Simulation summary

SrTaO2N (Pmc21) was studied in r²SCANh, where its calculated minimum direct band gap equals 2.32 eV, its calculated electronic band gap Eg with SOC included equals 2.22 eV, its mass density equals 7.94 g cm⁻³ and its E_compound − E_competing phases equals -37 meV/atom. Experiment gives SrTaO2N (perovskite, I4/mcm) an optical gap of 2.1 eV (powder, 298 K, diffuse reflectance onset) and a band gap of 2.2 eV.

Within DFT-PBE, monoclinic Na2(OH)I (C2/c) is found to have a bulk elastic modulus of 8 GPa.